DFT results

NbMoSe4 (Cmm2) by SCAN+rVV10 => V/N 21.5 Å³/atom
Ru6CuRhAl16 (C2/m) by r2SCAN => V/N 13.8 Å³/atom
Ti6Sn2As (P-62m) by r2SCAN => V/N 17.9 Å³/atom
ZnPb4SeTe4 (Imm2) by PET-OMat-S (machine-learned potential) => V/N 42.7 Å³/atom
La2Pt3Ag3 (Amm2), +3.6% biaxial strain in the (001) plane by PET-OMat-S (machine-learned potential) => V/N 21.8 Å³/atom
Zr2TiS2Se4 (P3m1) by r2SCAN+D3(BJ) => V/N 23.4 Å³/atom
AlBNP (C2/m), at 15 GPa by rev-vdW-DF2 => V/N 11.5 Å³/atom
Fe2PtMn3Ni2 (R3m) by PBEsol (remark: doubtful) => V/N 11.2 Å³/atom
Na2LiPSe4 (I-4) by PET-OMat-S (machine-learned potential) => V/N 25.4 Å³/atom
BaAgAsS4 (I-4) by r2SCAN => V/N 30.1 Å³/atom
Ti3S2SeTe3 (R3) by rev-vdW-DF2 => V/N 23.4 Å³/atom
Sc2NiInO6 (R3) by CHGNet 0.3.0 (machine-learned potential) => V/N 11.7 Å³/atom
Cs2Rh2NiS4 (Fmmm) by r2SCAN => V/N 25.7 Å³/atom
KRhF6 (R-3) by BEEF-vdW => V/N 15.9 Å³/atom
IrNiSi4 (R-3m) by LDA => V/N 14.0 Å³/atom
Y2Ga3 (Cmcm) by HISS => V/N 22.1 Å³/atom